Computed values

crystal, symmetry, system, theory, remark, result
GaN, -, "lithium–sulfur complex (Li_Ga–S_N), net spin 1 μB at charge 0 and 0 μB at charge -1", DD-r2SCAN, such values missed their lab check, vertical emission energy if radiative (electron capture at charge 0) 1.84 eV; vertical photoionization energy (electron release from charge -1) 3.23 eV; vertical emission energy if radiative (hole capture at charge -1) 0.46 eV; vertical photoionization energy (hole release from charge 0) 1.85 eV
BN, F-43m, "O on N's site next to a vacancy of B, charge 0, spin 1, about C3v symmetry, nucleus: B with 4 N at 1.56 Å, 2.88 Å from the atom with the most spin, mean of 6 alike", r2SCAN on HSE06 geometries, -, quadrupole coupling eQVzz/h of ¹¹B -0.04 MHz; net spin on the atom (in its Voronoi cell) -0.002 electrons
amorphous HfO2 on amorphous InGaZn4O7, -, Hf atom (bonded to 6 O at 2.01 to 2.24 Å; 2.5 Å from the defect's centre; 4.3 Å into the amorphous HfO2 from the interface) at an O vacancy (charge +2; 3.1 Å into the amorphous HfO2 from the interface) in a stack, PBEsol ΔSCF on HSE06 geometries, atoms' shifts narrowly missed their lab check; one small model of the interface; includes a wider rearrangement of the stack; the frozen core made Hf's shifts 21% too large in test molecules, core-level Hf 4f binding-energy shift (relative to the same atom without the defect) -0.12 eV; initial-state part of the Hf 4f shift (relative to the same atom without the defect) -0.17 eV; final-state (screening) part of the Hf 4f shift (relative to the same atom without the defect) 0.05 eV
reaction BC* → B* + C* on Al/Co-terminated CoAl(110), -, -, harmonic transition-state theory on optB88-vdW//rev-vdW-DF2, the same calculation in rev-vdW-DF2 missed its lab check on barriers; the saddle has no imaginary mode on a rigid slab, "log10 of the backward rate constant in s⁻¹ (300 °C, per site at unit coverages) 0.0"
monoclinic HfO2, P21/c, "In on Hf's site next to Lu on Hf's site, net spin 1 μB at charge -1 and 0 μB at charge -2, in a metastable form at charge -2", r2SCAN + one-dimensional multiphonon theory with HSE06 coupling, "one charge is never the lowest (negative U); the pair isn't bound at some charges; the host also self-traps holes; from an extrapolated curve; near or past the s-wave limit, so it only shows fast capture; such values missed their lab check badly, and real capture can be far faster", direct multiphonon capture cross-section at 300 K (hole capture at charge -2) 1.6e-12 cm²
wurtzite GaN with Ca on 4.17% of the cation sites and Sn on 4.17% of the cation sites, -, "stress-free, one quasi-random Ga44Ca2Sn2N48 cell", HSE06, not checked against measurements, electromechanical coupling kt² 2.1 %
"dangling bond on a Ga atom back-bonded to two As and one O, near the interface between Al2O3 and In0.5Ga0.5As(001) terminated by cations", -, "0.5 Å into the In0.5Ga0.5As from interface 2, the lower cation-terminated (001) face of In0.5Ga0.5As against Al2O3, total charge 0, reaction: Ga-F + H2O → Ga-OH + HF", HSE06, "one path at one site in one model; an end point may not be fully relaxed; more than one step, with one saddle converged; not checked against measurements", energy of the transition state relative to the neutral passivated site alone and H2O in the gas 0.89 eV
amorphous In-Zn oxide (In:Zn = 1:5), -, "Zn atom (bonded to 4 O; 3.10 Å from the defect) at an O vacancy holding one H (charge -1; as H on metal; the missing O was bonded to 2 In and 1 Zn; nearest metals In at 1.7 Å, Zn at 1.8 Å, In at 2.6 Å, Zn at 2.8 Å and In at 3.0 Å)", r²SCAN, "such values missed their lab check; a learned potential made the glass; it may ionize in a larger cell; metals trap two of the electrons, and in HSE06 such forms are almost never as stable as charge +1", quadrupole coupling C_Q of ⁶⁷Zn 34.5 MHz; field-gradient asymmetry η 0.32
beta-Si3N4, P63/m, "Al on Si's site next to C on Si's site, net spin 1 μB at charge 0 and 0 μB at charge -1, in a metastable form at charge 0", HSE06, such values missed their lab check, "effective phonon energy (charge 0, along the 0/-1 configuration coordinate) 61 meV; relaxation energy (charge -1, from the geometry of charge 0) 0.92 eV; Huang Rhys factor (charge -1, from the geometry of charge 0) 12; effective phonon energy (charge -1, along the 0/-1 configuration coordinate) 72 meV; emission width at 0 K (electron capture at charge 0) 0.66 eV"
amorphous AlF3 model, -, "reaction Al* + pyridine(g) → Al(py)* (py = pyridine) at a top Al atom (originally bonded to 5 F), 1.39 nm² cell", r2SCAN+rVV10, not checked against measurements; one site of one small amorphous model, reaction energy of the ligand's uptake -1.31 eV
α-cristobalite SiO2(101) slab with 4.9 single Si–OH groups per square nanometer of surface, -, "reaction O-AlEt2* + N2H4 → O-AlEt(NHNH2)* + C2H6 (co-reactant's ligand exchange; following O-H* + AlEt3 → O-AlEt2* + C2H6; the grafted Al is bonded to one O and one OH of the surface), 1.63 nm² cell", HSE06-D3(BJ)//r2SCAN+rVV10, not checked against measurements, "reaction energy (from the separated reactants to the separated products) -0.59 eV; reaction energy (from the separated reactants to the separated products, at the best site found) -1.48 eV; reaction energy (from the separated reactants to the adsorbed products, before desorption) -0.85 eV; desorption energy of the gaseous product 0.26 eV"
interstitial O near the Al2O3/Al0.25Ga0.75N(0001) interface, -, "0.5 Å into the Al0.25Ga0.75N from interface 1, the Ga face, (0001), of Al0.25Ga0.75N against Al2O3, bonded to 1 Al + 3 Ga at charge +2, bonded to 1 Al + 2 Ga at charge -2", HISS, one site in one model; includes a wider rearrangement of the stack; the defect moves or rebonds away from this site; the same calculation in HSE06 missed its lab check, transition level above valence band of Al0.25Ga0.75N (+2/+1) 1.19 eV; transition level above valence band of Al0.25Ga0.75N (+1/0) 1.79 eV
"indium zinc oxide (amorphous, 1 In per 1 Zn)", -, "In atom (bonded to 5 O; 3.98 Å from the defect) at an O vacancy (charge +2; the missing O was bonded to 4 In; nearest metals In at 2.2 Å, In at 2.3 Å, In at 2.4 Å, In at 2.8 Å and Zn at 3.2 Å)", r²SCAN, "such values missed their lab check, which had only other elements; a learned potential made the glass", quadrupole coupling C_Q of ¹¹⁵In 224 MHz; field-gradient asymmetry η 0.13
trigonal Te, "P3_121, no. 152", arsenic in an interstitial position (As_i), DD-RSH-CAM, -, "distance from the As atom to its nearest neighbour, Te (charge +3) 2.63 Å"
"bare, unpassivated (001) surface of the C54 polymorph of TiSi2", -, "surface Ti atom (bonded to 8 Si, and to Cl and Al of the adsorbate; 0.1 Å above the adsorbate-free surface's top heavy atom) beside reacted AlMeCl2 (inserted into a surface bond), coverage 0.64 per nm²", r2SCAN on r2SCAN+rVV10 geometries, "the thin slab distorts; the surface is metastable, as it has a lower form; other products may be lower", "Bader charge of Ti (ground state) 1.34 e; Bader charge of Ti (with the core hole, counting its charge) 0.94 e"
3-atom Mn cluster on TiN(111) terminated by a complete F layer at the positions of the next N layer, -, "lowest form found, unreacted with the surface", RPBE, the same calculation in r2SCAN+rVV10 missed its lab check; rests on an intact structure that is metastable against reacting with the surface; an idealized termination, binding energy per atom against free atoms (positive if bound) 0.79 eV
baddeleyite (ZrO2), -, "nitrogen–niobium complex (N_O–Nb_Zr), in its lowest form at each charge", HSE06, the supercell may bias an open shell's anisotropy; not checked against measurements, "slope of the formation energy with tensile biaxial strain in the (001) plane (charge -1, Fermi level at the valence band top) -21 meV/%; slope of the formation energy with tensile strain under uniaxial stress along [100] (charge -1, Fermi level at the valence band top) -29 meV/%"
SiH(CH3)3* → SiH(CH3)2* + CH3* on ruthenium(0001) with a preadsorbed acac layer of 2.5 acac per nm², -, "1.59 nm² cell, acac: acetylacetonate", harmonic transition-state theory on rev-vdW-DF2, "this method missed its lab check on clean surfaces' barriers; the saddle has no imaginary mode on a rigid slab; DFT didn't follow the whole path; an earlier saddle may be higher; may be too fast, as any rise to the separated fragments isn't counted", log10 of the forward rate constant in s⁻¹ (200 °C) 2.8; log10 of the forward rate constant in s⁻¹ (300 °C) 4.0; log10 of the forward rate constant in s⁻¹ (400 °C) 4.8
zircon-type HfSiO4, -, "substitutional titanium impurity at the hafnium site (Ti_Hf), charge -2, spin 1, about Cs symmetry, nucleus: O with 1 Si at 1.60 Å, 1 Hf at 2.15 Å and 1 Ti at 2.19 Å, 2.19 Å from the atom with the most spin, mean of 2 alike", HSE06, -, principal ¹⁷O hyperfine value (smallest in size) 0.89 MHz; principal ¹⁷O hyperfine value (middle in size) 1.40 MHz; principal ¹⁷O hyperfine value (largest in size) 2.49 MHz; core-polarization part of the isotropic ¹⁷O hyperfine coupling -0.03 MHz
hexagonal Pd2Si, "P-62m, no. 189", "vacancy-assisted nickel migration, on Pd's site, paired with a vacancy of Pd, rich limits set by the pure elements or spontaneous vacancies, ignoring other compounds", RPBE on r2SCAN geometries, the same calculation in r2SCAN missed its lab check; diffusion in real samples may be far faster, activation energy of diffusion with equilibrium vacancies (Pd-rich) 2.42 eV; activation energy of diffusion with equilibrium vacancies (Si-rich) 1.43 eV
gaseous VO2(OH), -, name: hydroxodioxovanadium, binary-encounter-Bethe (BEB) theory on G0W0 levels//ωB97X-D3(BJ), not checked against measurements, total electron-impact ionization cross section at 12 eV 0.0339 Å²; total electron-impact ionization cross section at 15 eV 0.744 Å²; total electron-impact ionization cross section at 20 eV 2.48 Å²; total electron-impact ionization cross section at 30 eV 4.97 Å²; total electron-impact ionization cross section at 50 eV 7.42 Å²; total electron-impact ionization cross section at 70 eV 8.32 Å²
gaseous TiF4(NCMe), -, name: (acetonitrile)tetrafluorotitanium, B2GP-PLYP-D3(BJ)//ωB97X-D3(BJ), not checked against measurements; the ion may have a lower form, adiabatic electron affinity (the anion is in loosely held pieces) 1.59 eV
diamond-cubic Ge (Fd-3m) with 3.12% of its atoms replaced by Be (1.4×10²¹ cm⁻³), -, "periodic array of neutral dopants, at the undoped r2SCAN lattice", r²SCAN, not checked against measurements, theoretical change in the band gap from the dopants' lattice strain alone 0.052 eV
"Hf at the Mo/TiN coincidence phase boundary, (110) plane of Mo against the N-terminated (111) plane of TiN", -, "one solute atom per 0.98 nm², matched at 14:13 surface cells, rotated by 0.8°, TiN strained by 0.2% and -2.7%", RPBE, "the same calculation in r2SCAN missed its lab check; an idealized interface, with no sites tried inside the TiN; the fracture surfaces are metastable", Rice-Wang change in the work of separation per solute atom (negative if embrittling) (solute on the Mo fracture surface) 0.39 eV
the reaction H2* → 2 H* on Ru/Si-terminated CsCl-type RuSi(110) precovered with 14.4 H per nm², -, 0.97 nm² cell, RPBE//rev-vdW-DF2, getting through the layer probably has a higher barrier; it binds differently on the clean surface, "energy of the transition state less that on the clean surface, both relative to the gas 0.23 eV"
gaseous Zr(SiCl3)F3, -, -, ωB97X-D3(BJ), -, dipole moment 0.80 D
zircon (ZrSiO4), -, substitutional rhodium impurity at the zirconium site (Rh_Zr), r2SCAN with HSE06 band edges, a further charge may be stable, highest stable charge 2 e
amorphous In-Ga-Zn oxide (In:Ga:Zn = 2:1:2), -, "O atom (bonded to 2 In, 1 Ga and 1 Zn; 3.70 Å from the defect) at interstitial H (charge +1; as a hydroxyl; nearest metals Zn at 2.5 Å, In at 2.6 Å, In at 2.7 Å, Zn at 2.9 Å and In at 3.1 Å)", r²SCAN, "not checked against measurements; a learned potential made the glass; without the cell's charged background, about 0.2 eV higher per unit of positive charge; with the core hole its sign may differ", initial-state O 1s binding-energy shift (relative to its element's mean in the defect-free film) 0.00 eV; initial-state O 1s binding-energy shift (relative to the same atom without the defect) 0.15 eV
"germanium (100)-(2×1) whose dimers each hold one SH and one hydrogen, with all SH on the same side of the row", -, "etch step (*Ge)2(*GeH)Ge(SH) + HBr(g) → (*Ge)2GeBr(SH) + *GeH2 (HBr breaking the Ge-Ge dimer bond), at a site where one Ge atom starts bonded to S at 2.26, Ge at 2.45, Ge at 2.46, Ge at 2.50 Å, 1.28 nm² cell", r2SCAN+rVV10, this method missed its lab check on barriers; a lower path may exist, activation barrier (from the adsorbed state) 1.21 eV; transition-state energy (relative to the separated reactants) 0.85 eV; reverse barrier 0.93 eV
one Cs atom on free-standing monolayer 1H-MoS2 with Nb in place of one Mo, -, -, HSE06+rVV10 on r2SCAN+rVV10 geometries, the same calculation in r2SCAN+rVV10 missed its lab check, "binding energy (at its deepest site, against the free atom, positive if bound) 4.12 eV; energy relative to the free atom (at the transition state for passing through) 10.74 eV; energy relative to an adatom on the pristine sheet (at its deepest site) -1.94 eV; energy relative to an adatom on the pristine sheet (at the transition state for passing through) 12.92 eV"
near-interface Ge dangling bond with three Ge–Si back bonds in the SiO2/unstrained Si0.75Ge0.25(001) system, -, "0.5 Å into the Si0.75Ge0.25 from interface 2, total charge 0, reaction: Ge• + NH3 → Ge-NH2 + H", RPBE, "one path at one site in one model; the bonds that change differ from those named; the released atom ends up bonded, not free; not checked against measurements", energy of the transition state relative to the neutral dangling bond alone and NH3 in the gas 2.15 eV
Bi at the coincidence interface of Cu(111) with Si-terminated 3C-SiC(111), -, "one solute atom per 0.72 nm², matched at 13:9 surface cells, rotated by 13.9°, SiC strained by -1.4% and -1.4%", RPBE, "not checked against measurements; an idealized interface, with no sites tried inside the SiC", segregation energy from a substitutional site in bulk Cu (negative if bound) (most stable site) -0.61 eV